Computed values

formula; case; method; remark; result
amorphous mixed oxide of indium, gallium and zinc in the atomic proportions 2:3:1; "O atom (bonded to 2 In and 1 Ga; 2.94 Å from the defect) at an O vacancy holding one H (charge +1; as H on metal; the missing O was bonded to 2 In and 2 Ga; nearest metals Ga at 1.9 Å, Ga at 2.4 Å, In at 2.4 Å, In at 2.8 Å and In at 3.4 Å)"; HSE06 on r2SCAN geometries; "such values missed their lab check; a learned potential made the glass"; C_Q(¹⁷O) 5.30 MHz
amorphous In-Zn oxide (In:Zn = 2:1); "O atom (bonded to 2 In and 2 Zn; 2.90 Å from the defect) at an O vacancy (charge 0; the missing O was bonded to 4 In; nearest metals In at 1.4 Å, In at 2.0 Å, In at 2.4 Å, In at 2.8 Å and Zn at 3.7 Å)"; HSE06 on r2SCAN geometries; "such values missed their lab check; a learned potential made the glass"; C_Q(¹⁷O) 4.20 MHz
a-In-Ga-O (cation ratio In:Ga = 2:1); "O atom (bonded to 4 In; 3.98 Å from the defect) at interstitial H (charge +1; as a hydroxyl; nearest metals In at 2.3 Å, In at 2.5 Å, In at 2.8 Å, In at 2.8 Å and In at 2.8 Å)"; r²SCAN; "such values missed their lab check; a learned potential made the glass"; "C_Q(¹⁷O) 1.21 MHz; η_Q 0.41"
a-In-Ga-O (cation ratio In:Ga = 1:5); "O atom (bonded to 1 In and 2 Ga; 2.87 Å from the defect) at an O vacancy (charge 0; the missing O was bonded to 3 Ga; nearest metals Ga at 1.4 Å, Ga at 1.7 Å, Ga at 2.8 Å, Ga at 3.1 Å and Ga at 3.3 Å)"; r²SCAN; "such values missed their lab check; a learned potential made the glass; includes a lasting rearrangement of the glass"; "C_Q(¹⁷O) 6.16 MHz; η_Q 0.18"
a-Ga-Zn-O (cation ratio Ga:Zn = 5:1); "O atom (bonded to 2 Ga and 1 Zn; 2.93 Å from the defect) at an O vacancy (charge 0; the missing O was bonded to 3 Ga; nearest metals Ga at 1.5 Å, Ga at 1.5 Å, Ga at 2.4 Å, Ga at 2.9 Å and Ga at 3.3 Å)"; HSE06 on r2SCAN geometries; "such values missed their lab check; a learned potential made the glass"; C_Q(¹⁷O) 4.67 MHz
a-In-Zn-O (cation ratio In:Zn = 1:2); "O atom (bonded to 1 In and 3 Zn; 2.75 Å from the defect) at an O vacancy holding one H (charge -1; as H on metal; the missing O was bonded to 1 In and 3 Zn; nearest metals Zn at 1.9 Å, Zn at 2.1 Å, In at 2.3 Å, Zn at 2.4 Å and Zn at 2.8 Å)"; HSE06 on r2SCAN geometries; "such values missed their lab check; a learned potential made the glass; it may ionize in a larger cell; metals trap two of the electrons, and in HSE06 such forms are almost never as stable as charge +1"; C_Q(¹⁷O) 1.91 MHz
a-In-Zn-O (cation ratio In:Zn = 1:1); "O atom (bonded to 4 Zn; 3.60 Å from the defect) at interstitial H (charge -1; as a hydroxyl; nearest metals Zn at 2.5 Å, Zn at 2.5 Å, In at 2.6 Å, In at 2.9 Å and In at 3.1 Å)"; LAK on r2SCAN geometries; "such values missed their lab check; a learned potential made the glass; it may ionize in a larger cell; metals trap two of the electrons, and in HSE06 such forms are almost never as stable as charge +1; includes a lasting rearrangement of the glass; the sign means little, as η is near 1"; C_Q(¹⁷O) 1.77 MHz
a-In-Ga-O (cation ratio In:Ga = 1:1); "O atom (bonded to 3 In; 3.47 Å from the defect) at an O vacancy with one H 2.4 Å away (charge -1; as H on metal; the missing O was bonded to 1 In and 2 Ga; the metals nearest to the vacant site are Ga at 1.3 Å, In at 1.9 Å, Ga at 2.2 Å, Ga at 3.6 Å and In at 3.6 Å)"; HSE06 on r2SCAN geometries; "such values missed their lab check; a learned potential made the glass; metals trap two of the electrons, and in HSE06 such forms are almost never as stable as charge +1"; C_Q(¹⁷O) 5.45 MHz
amorphous mixed oxide of indium, gallium and zinc in the atomic proportions 1:2:1; "O atom (bonded to 2 In, 1 Ga and 1 Zn; to 2 In and 1 Ga without the defect; 3.53 Å from the defect) at interstitial H (charge -1; as a hydroxyl; nearest metals In at 2.7 Å, In at 2.9 Å, Ga at 3.1 Å, Ga at 3.2 Å and In at 3.2 Å)"; LAK on r2SCAN geometries; "such values missed their lab check; a learned potential made the glass; metals trap two of the electrons, and in HSE06 such forms are almost never as stable as charge +1; includes a lasting rearrangement of the glass"; C_Q(¹⁷O) -3.59 MHz
amorphous mixed oxide of indium, gallium and zinc in the atomic proportions 3:2:1; "O atom (bonded to 1 In, 1 Ga and 2 Zn; 3.08 Å from the defect) at interstitial H (charge +1; as a hydroxyl; nearest metals In at 2.3 Å, In at 2.5 Å, In at 2.6 Å, Zn at 2.7 Å and In at 2.8 Å)"; r²SCAN; "such values missed their lab check; a learned potential made the glass"; "C_Q(¹⁷O) 2.38 MHz; η_Q 0.09"